Computed values

Task: estimate the r2SCAN result for an O atom (bonded to 2 In and 1 Ga; 2.91 Å from the defect) at an O vacancy holding one H (charge +1; as H on metal; the missing O was bonded to 1 In and 2 Ga; nearest metals Ga at 1.9 Å, Ga at 1.9 Å, In at 2.4 Å, In at 3.4 Å and Ga at 3.5 Å) in amorphous In-Ga oxide (In:Ga = 1:1) (remark: not checked against measurements; a learned potential made the glass; without the cell's charged background, about 0.2 eV higher per unit of positive charge; with the core hole its sign may differ).
Answer: ΔEB(O 1s, initial state) with respect to the pristine-film O average 0.21 eV and initial-state contribution to the O 1s binding energy shift, referenced to the same atom with no defect present 0.20 eV

Task: estimate the r2SCAN+rVV10 result for the ligand transfer Cl* + Hacac → acac* + HCl, which hands acac to a top Ga atom (originally bonded to 3 N and 2 Cl) on GaN(0001) with 0.75 ML Cl (relative to top-layer Ga) (surface unit cell of 1.05 nm²) (remark: other bonds change too; the polar slab has an unscreened field).
Answer: ZPE correction to Ea (from the adsorbed state) -0.09 eV, ΔZPE of the transition state relative to the separated reactants -0.09 eV and ΔZPE of reaction (separated reactants → separated products) -0.14 eV

Task: estimate the r2SCAN result for Si substituting for Al at the As core of a 90° Shockley partial in cubic AlAs (F-43m) (Burgers vector 1/6⟨112⟩, line along ⟨110⟩, glide plane (111), core structure: glide set, with the double-period reconstruction, one defect per 16.1 Å of line) (remark: this method missed its lab check in Si; includes the potential of a charged line, which depends on the cell).
Answer: dislocation binding energy for a Fermi level 0.78 eV above the valence band maximum, positive if attractive 0.02 eV and dislocation binding energy for a Fermi level 1.18 eV above the valence band maximum, positive if attractive 1.51 eV

Q: What does RPBE give for fcc Ir Σ5 (001) twist grain boundary containing Sn (Γ = 1/0.74 atoms/nm²) (remark: only its sign in r2SCAN was checked against measurements)?
A: The Δ(2γ_int) per solute atom in the Rice-Wang model, solute in the as-cleaved position (negative = embrittling) is -1.50 eV.

Task: estimate the PBEsol + non-self-consistent spin-orbit coupling on rescaled r2SCAN geometries result for a freestanding [2-1-10]-oriented nanowire, 1.18 nm in diameter, of hexagonal NbSi2 (P6222) (36 atoms per unit cell, composition Nb12Si24, T = 300 K, transport along the wire axis) (remark: not checked against measurements; partly reconstructed from the ideal cut; functionals differ widely on its moments; its moments gain little, and may vanish with more k-points; run without spin, though it may be magnetic).
Answer: ballistic Landauer conductance 2.01 G₀, ballistic electrical conductance divided by cross-section area 0.143 ×10¹⁵ S/m², ballistic conductance per unit area relative to bulk 0.398 and electrical conductivity normalized to the bulk value for the same constant relaxation time 0.162

Q: What does transition-state theory on PBEsol give for a single bismuth adatom at the B-type step edge, with its triangular microfacet, on hafnium (0001) (remark: the same calculation in r2SCAN+rVV10 missed its lab check on barriers)?
A: The single-path hop rate of a step-attached adatom along the step foot at 25 °C is 2.9e+07 s⁻¹, the single-path hop rate of a step-attached adatom along the step foot at 100 °C is 2.5e+08 s⁻¹, the single-path hop rate of a step-attached adatom along the step foot at 250 °C is 2.9e+09 s⁻¹ and the single-path hop rate of a step-attached adatom along the step foot at 400 °C is 1.1e+10 s⁻¹.

Task: estimate the r2SCAN result for a defect pair of Zn incorporated on the Al sublattice and Zr incorporated on the Al sublattice in w-AlN (global-minimum configuration found for each charge state) (remark: not checked against measurements).
Answer: lowest eigenvalue of the elastic dipole tensor in charge state 0 (positive for lattice expansion) 11.8 eV, P2 (q = 0), elastic dipole tensor eigenvalue with P1 ≤ P2 ≤ P3 (positive for expansion) 17.5 eV and largest principal value of the elastic dipole tensor in charge state 0 (positive for lattice expansion) 18.2 eV

Task: estimate the r2SCAN result for a defect pair of Ga incorporated on the Zn sublattice and Na incorporated on the Zn sublattice in wurtzite ZnO (charge 0, C1 symmetry, local vibrational mode: the 2nd highest of 3 found about its light atoms, mostly of atoms other than the defect's Na) (remark: the defect has a further local mode, which wasn't calculated; may lie within the host's longitudinal optical band).
Answer: modal KE fraction (nearby O, higher value of 2) 0.21, modal KE fraction (O neighbour, 2.17 Å from defect Na) 0.17, modal KE fraction (O neighbour, 2.16 Å from defect Na) 0.12, modal KE fraction (O neighbour, 2.19 Å from defect Na) 0.07, fraction of the mode's kinetic energy on a nearby O atom (smaller contribution of 2 such atoms) 0.06 and fraction of the mode's kinetic energy on a nearby Ga atom 0.04